DFT results

Task: estimate the r²SCAN result for In11Sn (P6/mmm).
Answer: magnetic moment 0.0 μ_B/atom

Q: What does r²SCAN+rVV10 give for Mo3CoP4 (molybdenum cobalt phosphide) (P-6m2)?
A: The magnetic moment is 0.0 μ_B/atom.

Q: What does r²SCAN give for GaNbO2 (gallium niobium oxide) (P-6m2)?
A: The magnetic moment is 0.0 μ_B/atom.

Q: What does r²SCAN give for intermetallic Ti2Nb3Fe10Sn5 (I4/mmm)?
A: The magnetic moment is 0.0 μ_B/atom.

Task: estimate the r²SCAN result for GdN (gadolinium nitride) (Fm-3m).
Answer: magnetic moment 3.5 μ_B/atom
Experimentally, it has a saturation moment per atom of 3.5 μB.

Task: estimate the r²SCAN+U result for Fe21Al9O40 (iron aluminum oxide) (C2).
Answer: magnetic moment 0.1 μ_B/atom

Q: What does r²SCAN+rVV10 give for Li2MgAs2 (lithium magnesium arsenide) (Cmc2_1)?
A: The magnetic moment is 0.0 μ_B/atom.

Task: estimate the r²SCAN+U result for Mn2Fe4O9 (C2/c).
Answer: magnetic moment 0.0 μ_B/atom

Task: estimate the r²SCAN result for TaVO3F4 (P3m1).
Answer: magnetic moment 0.0 μ_B/atom

Task: estimate the r²SCAN+rVV10 result for Gd2PdAuSe5 (gadolinium palladium gold selenide) (P-1) (remark: the magnetic order is undecided).
Answer: magnetic moment 0.0 μ_B/atom

Task: estimate the r²SCAN result for intermetallic BaCu3Ga5 (P6/mmm).
Answer: magnetic moment 0.0 μ_B/atom

Task: estimate the r²SCAN+rVV10 result for Cd2AsSe4F (P2_1).
Answer: magnetic moment 0.0 μ_B/atom

Q: What does r²SCAN+U give for LaMnRhO4 (P-1) (remark: the magnetic order is undecided)?
A: The magnetic moment is 0.6 μ_B/atom.

Q: What does r²SCAN give for Ba2ThGeO6 (P6_3/mmc)?
A: The magnetic moment is 0.0 μ_B/atom.

Q: What does r²SCAN+rVV10 give for PAt3O4 (Fdd2)?
A: The magnetic moment is 0.0 μ_B/atom.

Task: estimate the r²SCAN result for Rh4Zn3Si (rhodium zinc silicide) (R-3m).
Answer: magnetic moment 0.0 μ_B/atom

Task: estimate the r²SCAN+rVV10 result for Pt2GaSe5F (Pm).
Answer: magnetic moment 0.0 μ_B/atom

Q: What does r²SCAN give for Sr5PtC2S2 (C2/m)?
A: The magnetic moment is 0.0 μ_B/atom.

Q: What does HSE06 give for KAl23O34 (potassium aluminum oxide) (Cm)?
A: The magnetic moment is 0.0 μ_B/atom.

Task: estimate the r²SCAN+U+rVV10 result for BiCoGeO5 (P2_12_12_1).
Answer: magnetic moment 0.0 μ_B/atom

Q: What does r²SCAN give for intermetallic MgHfMn2 (P3)?
A: The magnetic moment is 0.0 μ_B/atom.

Task: estimate the GGA-PBEsol result for Ta2PtSn3 (Pmma).
Answer: magnetic moment 0.0 μ_B/atom

Q: What does r²SCAN+rVV10 give for TaWMn4AlSn (R3m)?
A: The magnetic moment is 1.3 μ_B/atom.

Task: estimate the r²SCAN+rVV10 result for La2(Te2O4)(SO4)2 (P2_1/c).
Answer: magnetic moment 0.0 μ_B/atom

Q: What does r²SCAN+rVV10 give for MgSn2P2 (magnesium tin phosphide) (P-3m1)?
A: The magnetic moment is 0.0 μ_B/atom.

Task: estimate the r²SCAN result for pretulite (ScPO4).
Answer: magnetic moment 0.0 μ_B/atom

Q: What does r²SCAN give for ZnGa2SiAs4 (I-42m)?
A: The magnetic moment is 0.0 μ_B/atom.

Q: What does r²SCAN give for MnAlSi2 (manganese aluminum silicide) (Cmcm) (remark: the magnetic order is undecided)?
A: The magnetic moment is 0.6 μ_B/atom.

Q: What does r²SCAN+U give for alpha-Cu3(AsO4)2 (P2_1/c) (remark: the magnetic order is undecided)?
A: The magnetic moment is 0.1 μ_B/atom.

Q: What does r²SCAN give for Hf4PtSi5 (hafnium platinum silicide) (P-1)?
A: The magnetic moment is 0.0 μ_B/atom.

Task: estimate the r²SCAN+rVV10 result for InSiS (R-3m).
Answer: magnetic moment 0.0 μ_B/atom

Q: What does r²SCAN+rVV10 give for TiSe2 (titanium selenide) (P-31m)?
A: The magnetic moment is 0.0 μ_B/atom.